{"formula": "monoclinic Br2 Cl4 S1 Tc2(1 1 1) surface", "sg": "C2/m", "xc": "r²SCAN+rVV10", "remark": "perhaps lowered by a distortion", "surface energy per unit area [J/m^2]": 0.36}
{"formula": "tetragonal Mo1 O5 Sn1", "sg": "I-4m2", "xc": "r²SCAN+rVV10", "formation enthalpy [eV/atom]": -1.91}
{"formula": "monoclinic Ba2 Be1 O5 Sr2", "sg": "P21/m", "xc": "r2SCAN", "D_calc [g/cm3]": 5.15, "formation energy with respect to competing phases [meV per atom]": 90, "cohesive energy of the solid [eV/atom]": 5.39}
{"formula": "orthorhombic Co2 Mo2 Si2 Zr3", "sg": "Pnma", "xc": "r2SCAN", "remark": "the magnetic order is undecided", "maximum on-site magnetic moment [μ_B]": 0.74, "saturation magnetisation μ_0M_s [T]": 0.00, "absolute DOS spin polarization at EF [%]": 0.00, "energetic preference for ferromagnetism over the lowest-lying alternative ordering [meV per magnetic atom]": -3}
{"formula": "triclinic Br2 Cd1 Cl3", "sg": "P1", "case": "spin-paired calculation", "xc": "r²SCAN+rVV10", "formation enthalpy [eV/atom]": -0.72}
{"formula": "orthorhombic Bi1 Mn2 Sn1", "sg": "Pnma", "xc": "r2SCAN", "average volume per atom [Å³ per atom]": 22.5}
{"formula": "tetragonal O7 Tc2 W1(1 0 1) surface", "sg": "I-4m2", "xc": "r2SCAN", "surface energy per unit area [J/m^2]": 0.82}
{"formula": "monoclinic Bi1 Cu1 O4 Ti1", "sg": "P21/c", "xc": "r²SCAN+rVV10", "average volume per atom [Å³ per atom]": 12.0}
{"formula": "Mn2Ru2Al", "sg": "I4/mmm", "xc": "r2SCAN", "formation enthalpy [eV/atom]": -0.36}
{"formula": "hexagonal zinc nitride", "sg": "P63/mmc", "xc": "the learned potential PET-MAD, at its own relaxed structure and not DFT's", "MLIP-relaxed volume [Å³ per atom]": 11.57, "E_f (MLIP energies, MLIP-relaxed geometries) [eV/atom]": -0.043, "MLIP energy above competing phases (MLIP-relaxed structures) [meV per atom]": 14, "experiment": "Zn3N2 (cubic, Ia-3): formation enthalpy = -22.6 kJ/mol (298 K)"}
{"formula": "tetragonal As4 Ga2 Hg1 Sn1(1 0 1) surface", "sg": "I-4", "xc": "r²SCAN+rVV10", "surface energy per unit area [J/m^2]": 0.76}
{"formula": "rhombohedral Ga2 O6 Sn1 V1", "sg": "R3", "xc": "r²SCAN+U", "remark": "the magnetic order is undecided", "magnetic moment per atom [Bohr magnetons per atom]": 0.00}